HSE06 hybrid DFT predicts that V3Mo13 (Amm2) (remark: doubtful: it includes the strain energy of another functional's geometry) has a heat of formation of -0.09 eV atom⁻¹. rev-vdW-DF2 gives Np4O4IBr3 (I4mm) a heat of formation of -2.39 eV atom⁻¹. DFT (PBEsol) predicts that CaMgGe (P-62m) has a heat of formation of -0.60 eV atom⁻¹. WC predicts that Ge2SeTe (P4/mmm) (remark: doubtful: it includes the strain energy of another functional's geometry) has a heat of formation of -0.14 eV atom⁻¹.